{"formula": "IrAsSe", "sg": "P213", "xc": "PBEsol", "Voigt–Reuss–Hill shear modulus [GPa]": 106.0, "VRH Young's modulus [GPa]": 264.4, "elastic stiffness constant C11 [GPa]": 360.5, "elastic stiffness constant C12 [GPa]": 82.02, "elastic stiffness constant C44 [GPa]": 88.15}
{"formula": "hexagonal SrAuSb", "sg": "P63/mmc, no. 194", "xc": "PBEsol", "Voigt–Reuss–Hill shear modulus [GPa]": 30.99, "VRH Young's modulus [GPa]": 78.28, "elastic stiffness constant C11 [GPa]": 138.3, "elastic stiffness constant C12 [GPa]": 61.93, "elastic stiffness constant C13 [GPa]": 23.57, "elastic stiffness constant C33 [GPa]": 60.38}
{"formula": "ZnHgS2", "sg": "P-4m2", "xc": "PET-OMAD-S (machine-learned potential)", "Voigt–Reuss–Hill shear modulus [GPa]": 23.44, "VRH Young's modulus [GPa]": 63.01, "maximum zone-centre phonon frequency ω_max of the modelled cell [1/cm]": 297.4, "mixing energy relative to ZnS and HgS in the F-43m structure [meV/atom]": 16.41, "ν_VRH": 0.344, "polycrystalline P-wave velocity [km s⁻¹]": 3.981}
{"formula": "tetragonal PbGeO4", "sg": "I41md, no. 109", "xc": "PET-OMAD-S (machine-learned potential)", "remark": "doubtful: the cell is unstable against strain in DFT", "Voigt–Reuss–Hill shear modulus [GPa]": 38.86, "VRH Young's modulus [GPa]": 107.3, "ν_VRH": 0.381, "polycrystalline P-wave velocity [km s⁻¹]": 5.013, "aggregate shear-wave velocity V_S [km s⁻¹]": 2.196, "Debye characteristic temperature from elastic data [K]": 324.2}